{"compound": "Li5AsO5", "space_group": "C2/m", "method": "DFT (r2SCAN)", "modulus of elasticity in shear [GPa]": 80, "Young's modulus (Y) [GPa]": 191}
{"compound": "Al4BiSb3", "space_group": "R3m", "method": "DFT (r2SCAN)", "modulus of elasticity in shear [GPa]": 31, "Young's modulus (Y) [GPa]": 78}